Simulation summary

monoclinic hafnium(IV) oxide [P2₁/c], Nb-Mg pair (NbHf–MgHf), charge -2, spin 1/2, about C1 symmetry, nucleus: Nb with 7 O at 1.92 to 2.31 Å, part of the defect and with the most spin
functional: HSE06
Voronoi spin population of the atom: 0.774 electrons
spin-up minus spin-down s occupation in the atom's PAW sphere: 0.006 electrons
PAW-sphere p spin population of the atom: 0.007 electrons
d-orbital spin population in the atom's PAW sphere: 0.755 electrons

clean GaN(101̄0) slab, Cl atom (bonded to Si; Cl-Si 2.03 Å) of intact adsorbed Si2Cl6, coverage 1.01 per nm²
functional: r²SCAN on r²SCAN+rVV10 geometries
remark: partly dissociated, with a bond stretched by over 18%; at best metastable, as a reacted form is lower
Bader atomic charge q(Cl) in the electronic ground state: -0.72 e
q_Bader(Cl) with the core hole (hole charge included): 0.03 e
gain in QTAIM electron population of the adsorbate due to the core hole (exaggerates the charge transfer): 0.23